{"formula": "MnAu5Al", "sg": "P4/mmm", "case": "Re substituting for Mn, 1 in 4", "xc": "r2SCAN", "density of states within about 0.4 eV of the Fermi energy [states/eV per atom]": 0.335, "spin polarization ratio near the Fermi energy [%]": 3.24, "maximum atom-resolved spin moment [μ_B]": 4.528}
{"formula": "tetragonal Ca2CuFeO3Se(100) slab", "sg": "P4/nmm", "case": "5.7 Å thick layer", "xc": "r2SCAN", "density of states within about 0.2 eV of the Fermi energy [states/eV per atom]": 0.137, "maximum atom-resolved spin moment [μ_B]": 3.787}
{"formula": "rhombohedral Co2Pd2Ni3", "sg": "R3m", "case": "cobalt-site rhodium (Rh(Co)) (next to 6 Co, 3 Ni and 3 Pd), 25% Rh substitution", "xc": "PBEsol", "spin polarization ratio near the Fermi energy [%]": -50.48, "M_tot per cell [μ_B]": 10.54, "maximum atom-resolved spin moment [μ_B]": 1.868}
{"formula": "tetragonal V5RhPt4", "sg": "P4/mmm", "xc": "r2SCAN", "lattice parameter a [Å]": 2.688, "lattice parameter c [Å]": 19.22, "density [g/cm^3]": 13.61, "avg. NN distance r_NN [Å]": 2.673, "minimum interatomic distance [Å]": 2.640}
{"formula": "tetragonal Ti2RuNi2Al5(110) slab", "sg": "P4/mmm", "case": "8.2 Å thick layer", "xc": "HSE06", "density of states within about 0.2 eV of the Fermi energy [states/eV per atom]": 0.425}
{"formula": "tetragonal Ti2MoPd", "sg": "P4/mmm", "case": "molybdenum-site manganese (Mn(Mo)), 1 in every 8 substituted", "xc": "HSE06", "density of states within about 0.4 eV of the Fermi energy [states/eV per atom]": 0.464}
{"formula": "tetragonal MgAg2SiS4(100) slab", "sg": "I-42m", "case": "11.0 Å thick layer", "xc": "r2SCAN", "CBM depth below vacuum [eV]": 4.52}
{"formula": "WMo7", "sg": "P4/mmm", "xc": "PBEsol", "density of states within about 0.4 eV of the Fermi energy [states/eV per atom]": 0.655}